Task: estimate the r2SCAN result for RbCuFCl2 (space group I4/mcm, No. 140).
Answer: length of lattice vector a 7.439 Å and c lattice constant 7.795 Å

Task: estimate the HSE06 result for RhCo (space group P4/mmm, No. 123).
Answer: magnetization M 1.56 μB per atom

Q: What does r²SCAN+SOC give for a titanium-for-zirconium substitution (site 3 of 3) in Zr10Ga6C (space group P-31m, No. 162) (5% Ti-doped)?
A: The density of electronic states g(E) within roughly 0.4 eV on either side of the Fermi level is 0.751 states/eV per atom.

Q: What does r2SCAN give for Ca2TeF2 (space group I4/mmm, No. 139)?
A: The length of lattice vector a is 3.957 Å and the c lattice constant is 12.45 Å.